Calculated properties

thermal ALD of Al<sub>3</sub>Ti on its own Al-terminated (110) face with Ti(N(CH<sub>3</sub>)<sub>2</sub>)4 in the first half-cycle and AlH(CH<sub>3</sub>)<sub>2</sub> in the second, doses: 10 Pa for 2 s then 100 Pa for 10 s, with 5 s purges by a mean-field microkinetic model on r2SCAN+rVV10//rev-vdW-DF2 (worse than guessing on published processes) (remark: this model missed its lab check; the model has no sink for the precursor's carbon, so any that stays limits growth; saturation is unsure, as dense layers rebuild the surface; the cycles deposit an excess of the co-reactant's metal, with solid AlN favoured; the co-reactant alone keeps depositing its own metal; not yet steady) → net growth per cycle (GPC) of Ti at 200 °C 0.091 atoms/nm²